{"compound": "the gas-phase ligand exchange RuCl2(CO)3 + Zn(C2H5)2 → Ru(C2H5)Cl(CO)3 + Zn(C2H5)Cl", "method": "PW6B95-D3(BJ)//ωB97X-D3(BJ)", "remark": "not checked against measurements", "enthalpy change of the reaction at 298 K [kJ/mol]": -110.3}
{"compound": "gas-phase addition MoO2(acac)2 + Si2H6 → MoO(SiH3O)(SiH3)(acac)2", "system": "acac: acetylacetonate", "method": "ωB97M-V//ωB97X-D3(BJ)", "remark": "not checked against measurements; a species has a lower, rearranged form", "enthalpy change of the reaction at 298 K [kJ/mol]": -59.0, "ΔrG(100 °C, 1 bar) [kJ/mol]": 9.0, "ΔrG(200 °C, 1 bar) [kJ/mol]": 28.1, "ΔrG(300 °C, 1 bar) [kJ/mol]": 47.3, "ΔrG(400 °C, 1 bar) [kJ/mol]": 66.4}
{"compound": "the gas-phase oxidative addition Rh(CH2CHCH2)(CO) + CH3OH → RhH(CH2CHCH2)(CH3O)(CO)", "method": "PBE0-D3(BJ)//ωB97X-D3(BJ)", "remark": "the same calculation in ωB97M-V missed its lab check on transition metals' reaction enthalpies", "enthalpy change of the reaction at 298 K [kJ/mol]": 11.8}
{"compound": "insertion reaction WBr5 + SiHCl → W(SiHBrCl)Br4 in the gas phase", "method": "PBE0-D3(BJ)//ωB97X-D3(BJ)", "remark": "the same calculation in ωB97M-V missed its lab check on transition metals' reaction enthalpies; strong spin-orbit coupling is left out; the bond is only partly broken in the product", "enthalpy change of the reaction at 298 K [kJ/mol]": -236.6}